Within r2SCAN+rVV10 and r2SCAN, mercury beryllium telluride (Hg3BeTe4) (space group I-42m) is found to have a largest longitudinal e of 0.17 C/m², a largest longitudinal d of 3.6 pC/N, a largest shear d of 9.3 pC/N, a size of hydrostatic d of 0.0 pC/N, a largest longitudinal g of 20.8 mV m/N and a largest thickness coupling k2 of 0.2 %.

Within r2SCAN+U and HSE06, CaLaMnSnO6 (space group P1) is found to have a largest longitudinal e of 0.21 C/m², a largest longitudinal d of 1.6 pC/N, a largest shear d of 3.0 pC/N, a size of hydrostatic d of 1.0 pC/N, a largest longitudinal g of 9.0 mV m/N and a largest thickness coupling k2 of 0.1 %.

BaAlGeH (space group P3m1) was studied in r²SCAN, where its largest longitudinal e equals 0.28 C/m², its largest longitudinal d equals 3.0 pC/N, its largest shear d equals 3.7 pC/N, its size of hydrostatic d equals 5.7 pC/N, its largest longitudinal g equals 18.8 mV m/N and its largest thickness coupling k2 equals 0.7 %.

Within r²SCAN, Ca2Mg2GeSi (space group P4mm) is found to have a largest longitudinal e of 0.02 C/m², a largest longitudinal d of 0.2 pC/N, a largest shear d of 0.2 pC/N, a size of hydrostatic d of 0.1 pC/N, a largest longitudinal g of 1.1 mV m/N and a largest thickness coupling k2 of 0.0 %.

Within r²SCAN, barium tin oxide (BaSn2O3) (space group C2) is found to have a largest longitudinal e of 0.50 C/m², a size of hydrostatic d of 4.7 pC/N, a largest longitudinal g of 132 mV m/N, a largest thickness coupling k2 of 3.2 %, a largest clamped film e31f of 0.41 C/m² and a largest harvesting figure of 1.4 GPa.

Si2BP (space group I-42d) was studied in r²SCAN, where its largest longitudinal e equals 0.23 C/m², its largest longitudinal d equals 0.9 pC/N, its largest shear d equals 1.8 pC/N, its size of hydrostatic d equals 0.0 pC/N, its largest longitudinal g equals 8.9 mV m/N and its largest thickness coupling k2 equals 0.2 %.

MnTiO3-II was studied in r2SCAN+U and HSE06, where its largest longitudinal e equals 3.43 C/m², its largest longitudinal d equals 23.0 pC/N, its largest shear d equals 44.1 pC/N, its size of hydrostatic d equals 12.1 pC/N, its largest longitudinal g equals 68.4 mV m/N and its largest thickness coupling k2 equals 17.3 %.

ordered Ga0.25Al0.75Sb (space group P-43m) was studied in r2SCAN+rVV10 and r2SCAN, where its largest longitudinal e equals 0.13 C/m², its largest longitudinal d equals 1.6 pC/N, its largest shear d equals 2.8 pC/N, its size of hydrostatic d equals 0.0 pC/N, its largest longitudinal g equals 14.5 mV m/N and its largest thickness coupling k2 equals 0.1 %.

Bi2GeO5 (space group Cmc21) was studied in r²SCAN, where its largest longitudinal e equals 3.14 C/m², its largest longitudinal d equals 26.5 pC/N, its largest shear d equals 35.8 pC/N, its size of hydrostatic d equals 38.3 pC/N, its largest longitudinal g equals 62.7 mV m/N and its largest thickness coupling k2 equals 20.8 %.

α-LiSiON was studied in r²SCAN, where its largest longitudinal e equals 1.15 C/m², its largest longitudinal d equals 4.3 pC/N, its largest shear d equals 5.6 pC/N, its size of hydrostatic d equals 1.4 pC/N, its largest longitudinal g equals 53.8 mV m/N and its largest thickness coupling k2 equals 5.6 %.

SrCaAs2 (space group P-62m) was studied in r2SCAN+rVV10 and r2SCAN, where its largest longitudinal e equals 0.11 C/m², its largest longitudinal d equals 2.1 pC/N, its largest shear d equals 4.3 pC/N, its size of hydrostatic d equals 0.0 pC/N, its largest longitudinal g equals 25.0 mV m/N and its largest thickness coupling k2 equals 0.2 %.

Within r²SCAN, calcium iridium phosphide (CaIr2P2) (space group P3221) is found to have a largest longitudinal e of 1.13 C/m², a largest longitudinal d of 14.8 pC/N, a largest shear d of 30.7 pC/N, a size of hydrostatic d of 0.0 pC/N, a largest longitudinal g of 37.8 mV m/N and a largest thickness coupling k2 of 1.8 %.

copper gold aluminum telluride (CuAuAl2Te4) (space group I-4) was studied in r2SCAN+rVV10 and r2SCAN, where its largest longitudinal e equals 0.05 C/m², its largest longitudinal d equals 0.9 pC/N, its largest shear d equals 2.5 pC/N, its size of hydrostatic d equals 0.0 pC/N, its largest longitudinal g equals 9.5 mV m/N and its largest thickness coupling k2 equals 0.0 %.

Within r²SCAN, SrAlSiN3 (space group P21) is found to have a largest longitudinal e of 0.60 C/m², a largest longitudinal d of 3.2 pC/N, a largest shear d of 7.4 pC/N, a size of hydrostatic d of 1.0 pC/N, a largest longitudinal g of 30.3 mV m/N and a largest thickness coupling k2 of 1.2 %.

Within r2SCAN+rVV10 and r2SCAN, KLaSiS4 (space group P21) is found to have a largest longitudinal e of 1.21 C/m², a largest longitudinal d of 24.9 pC/N, a largest shear d of 25.3 pC/N, a size of hydrostatic d of 18.7 pC/N, a largest longitudinal g of 139 mV m/N and a largest thickness coupling k2 of 16.0 %.

Within r2SCAN+rVV10 and r2SCAN, ordered Mg0.25Cd0.75Te (space group P-43m) is found to have a largest longitudinal e of 0.13 C/m², a largest longitudinal d of 3.3 pC/N, a largest shear d of 5.7 pC/N, a size of hydrostatic d of 0.0 pC/N, a largest longitudinal g of 39.2 mV m/N and a largest thickness coupling k2 of 0.3 %.